{"compound": "cubic BaHfAl4", "space_group": "No. 216", "system": "titanium substitutional on hafnium, 1 in every 4 substituted", "method": "PBE", "a-axis lattice constant [Å]": 7.988, "average bond length at the dopant site (16 nearest neighbors) [Å]": 3.358, "volume change per atom [%]": 0.087}
{"compound": "monoclinic Ca3MnO4", "space_group": "No. 12", "system": "scandium substitutional on calcium (site 1 of 2), +0.5% (010) biaxial strain ({110} of the parent cubic lattice), 8.33% Sc-doped", "method": "PBEsol", "a-axis lattice constant [Å]": 10.98, "unit cell dimension b [Å]": 3.270, "cell length c [Å]": 5.771, "average bond length at the dopant site (6 nearest neighbors) [Å]": 2.193, "volume change per atom [%]": -1.017}